Computed values

| Crystal | Space group | System | Method | Remark | Result |
|---|---|---|---|---|---|
| Pu4As3P | Pm-3m, #221 | - | DFT-PBEsol | - | DOS near E_F (about ±0.4 eV) 3.029 states/eV per atom; spin polarisation in the vicinity of the Fermi level 96.44 %; shear modulus (VRH average) 50.82 GPa; aggregate Young's modulus Y (VRH) 126.9 GPa; highest Gamma-point phonon wavenumber of the calculated cell 210.9 cm-1; largest on-site spin moment 4.630 Bohr magnetons |
| YCoGe2(100) surface | Cmcm, #63 | thickness t = 4.1 Å | DFT-PBEsol | - | workfunction 3.63 eV |
| Ba2Pt5Cu5 | Pmmm, #47 | neutral Pt-site vacancy (V_Pt) (next to 4 Cu and 4 Pt), supercell size: 24 atoms | DFT-PBEsol | - | DOS near E_F (about ±0.4 eV) 0.392 states/eV per atom |
| Ti3Ir2CuGaAl2 | Amm2, #38 | - | WC | - | DOS near E_F (about ±0.4 eV) 0.523 states/eV per atom |
| MgCdZn4O6 | Cmmm, #65 | - | DFT-PBEsol | doubtful: it relaxed to a cell whose proportions differ from the given one's by over 8% | bulk modulus K 171 GPa |
| Co3Ni | Pmmn, #59 | - | r2SCAN+rVV10 | - | atomic volume 10.5 A^3/atom |
| ZrO2 | - | (001) film, about 8 Å thick, with S for the outermost O | PBE0@PBE | - | calculated E_g 3.40 eV |
| Sn4S3SeTe4 | P3m1, #156 | neutral Sn-site vacancy (V_Sn) (site 1 of 4), supercell size: 36 atoms | r2SCAN+D3(BJ) | - | DOS near E_F (about ±0.4 eV) 0.237 states/eV per atom |